{"formula": "InVSe2", "sg": "P-6m2", "xc": "LDA", "remark": "doubtful: it includes the strain energy of another functional's geometry", "ΔH_f [eV/atom]": -0.61}
{"formula": "K2MgZnAs2", "sg": "P-4m2", "xc": "MS2", "ΔH_f [eV/atom]": -0.58}